{"compound": "Mg₂PtGaO₆", "space_group": "#146", "method": "PBEsol", "volume per atom [Å3/atom]": 10.2}
{"compound": "As₈Te₃", "space_group": "#166", "system": "-1.5% biaxial strain in the (0001) plane", "method": "rev-vdW-DF2", "theoretical band-gap energy [eV]": 0.00}
{"compound": "ordered InP₀.₅Sb₀.₅", "space_group": "#115", "method": "LDA", "volume per atom [Å3/atom]": 23.2}
{"compound": "ordered Mo₀.₂₅W₀.₇₅Te₂", "space_group": "#44", "system": "-2% biaxial strain in the (010) plane", "method": "r²SCAN+rVV10", "a [Å]": 3.475, "b [Å]": 28.75, "unit-cell edge length c [Å]": 6.019, "ρ [g/cm3]": 9.211, "mean NN distance [Å]": 2.713, "shortest center-to-vertex distance in the W coordination polyhedron [Å]": 2.712}
{"compound": "AgSc₂CSn", "space_group": "#123", "method": "r²SCAN-L", "near-Fermi-level density of states (DOS, window half-width ≈ 0.2 eV) [states/eV per atom]": 0.388}
{"compound": "D023 Pd₃In", "system": "-1.5% biaxial strain in the (110) plane", "method": "r2SCAN", "a [Å]": 4.097, "unit-cell edge length c [Å]": 15.13, "ρ [g/cm3]": 11.36, "mean NN distance [Å]": 2.784, "shortest center-to-vertex distance in the In coordination polyhedron [Å]": 2.786, "d_max from In to its first coordination shell [Å]": 2.945}
{"compound": "TaNbO₅", "space_group": "#6", "system": "+2.4% biaxial strain in the (001) plane", "method": "LDA", "remark": "doubtful", "me* [m_e]": 0.40}
{"compound": "MoRh2Co", "space_group": "Cmcm", "method": "MACE-MPA-0 (machine-learned potential)", "frequency of the lowest Γ-point optical mode (negative values denote imaginary frequencies) [cm^-1]": 97.90}